Calculated properties

At the optB88-vdW//r²SCAN+rVV10 level, the reaction Hf(OiPr)4 → C12H27HfO4* + H* (by C-H scission; Hf(OiPr)4 = tetraisopropoxohafnium) at a full inhibitor layer of butanethiol (bound by BuSH → C4H9S* + ½ H2; 6.1 per nm²) on bare W(110) (1.48 nm² cell) (remark: not checked against measurements; from a constrained structure, not a true saddle; the inhibitors move aside, over an unknown barrier) shows a transition-state energy relative to the separated reactants of 3.87 eV, a transition-state energy relative to the adsorbed state of 4.88 eV and a transition-state destabilization by the inhibitor (positive if raised), inhibited minus uninhibited surface at their respective best sites of 6.74 eV.
At the rev-vdW-DF2//r²SCAN+rVV10 level, the reaction Ru(tmm)(CO)3 → Ru(tmm)(CO)2* + CO* (Ru(tmm)(CO)3 = tricarbonyl(trimethylenemethane)ruthenium) at a full inhibitor layer of butyltrihydroxysilane (bound by Si(nBu)(OH)3 → SiC4H11O3* + ½ H2; 5.1 per nm²) on bare Ru(0001) slab (1.57 nm² supercell) (remark: not checked against measurements; a structure isn't fully relaxed; from a constrained structure, not a true saddle; the inhibitors move aside, over an unknown barrier) shows a transition-state energy relative to the separated reactants of 5.61 eV, a transition-state energy relative to the adsorbed state of 5.94 eV and a transition-state destabilization by the inhibitor (positive if raised), inhibited minus uninhibited surface at their respective best sites of 8.95 eV.
At the r²SCAN+rVV10 level, the reaction O-H* + RuCpEt(CO)2 → O-RuEt(CO)2* + CpH (RuCpEt(CO)2 = dicarbonyl(cyclopentadienyl)(ethyl)ruthenium) at a full inhibitor layer of bis(dimethylamino)dimethylsilane (bound by SiMe2(NMe2)2 + H* → SiC4H12N* + C2H7N; 2.1 per nm²), less one molecule per cell, on amorphous SiO₂ with 4.1 OH/nm² (1.45 nm² supercell) (remark: not checked against measurements; one patch of a glass that a learned potential made; the reference layer relaxed to a lower form; the slab has a lower form) shows a transition-state energy relative to the separated reactants of 1.38 eV, a transition-state energy relative to the adsorbed state of 2.15 eV, a transition-state destabilization by the inhibitor (positive if raised), inhibited minus uninhibited surface at their respective best sites of 0.89 eV, a reaction energy from the separated reactants to the adsorbed products of 0.89 eV and a reaction energy from the separated reactants to the separated products of 0.68 eV.
At the rev-vdW-DF2//r²SCAN+rVV10 level, the reaction O-H* + HfCp(NMe2)3 → O-Hf(C5H5)(NMe2)2* + HNMe2 (HfCp(NMe2)3 = (cyclopentadienyl)tris(dimethylamido)hafnium) at a full inhibitor layer of octylphosphonic acid (bound by OctPO3H2 + OH* → PC8H17O3* + H* + H2O; 5.0 per nm²) on amorphous HfO₂ with 6.7 OH/nm² (1.19 nm² supercell) (remark: not checked against measurements; a structure isn't fully relaxed; from a constrained structure, not a true saddle; one patch of a glass that a learned potential made; the reference layer relaxed to a lower form) shows a transition-state energy relative to the separated reactants of 17.93 eV, a transition-state energy relative to the adsorbed state of 18.50 eV and a transition-state destabilization by the inhibitor (positive if raised), inhibited minus uninhibited surface at their respective best sites of 19.34 eV.
At the rev-vdW-DF2//r²SCAN+rVV10 level, the reaction HfCp(NMe2)3 → Hf(C5H5)(NMe2)2* + NMe2* (HfCp(NMe2)3 = (cyclopentadienyl)tris(dimethylamido)hafnium) at a full inhibitor layer of isopropanol (bound by iPrOH → C3H7O* + ½ H2; 3.4 per nm²), less one molecule per cell, on bare Cu(111) (1.48 nm² cell) (remark: not checked against measurements; a lower path may exist; the inhibitors move aside, over an unknown barrier) shows a transition-state energy relative to the separated reactants of 1.56 eV, a transition-state energy relative to the adsorbed state of 2.49 eV and a transition-state destabilization by the inhibitor (positive if raised), inhibited minus uninhibited surface at their respective best sites of 1.75 eV.
According to rev-vdW-DF2//r²SCAN+rVV10, the reaction [C6H6N]* + InCp → C5H5* + [C6H6N]In (InCp = (cyclopentadienyl)indium) at a full inhibitor layer of aniline (bound by aniline → C6H6N* + ½ H2; 4.5 per nm²) on clean TiN(100) (1.78 nm² supercell) (remark: not checked against measurements; from a constrained structure, not a true saddle) has a transition-state energy relative to the separated reactants of 3.96 eV.